First-principles data

With PBEsol+D3(BJ), we obtain for Al4SbAs3 in P-43m (+1.5% uniaxial strain along [001]) a hole effective mass (harmonic mean over directions) of 0.205 m_0, a strain energy per atom of 1.096 meV per atom and a uniaxial stress (tension positive) of 1.019 GPa. Calculations on a 2D form of MoS2 with PBEsol (remark: without LO-TO splitting) yield a highest optical phonon frequency at Γ of 472 cm⁻¹.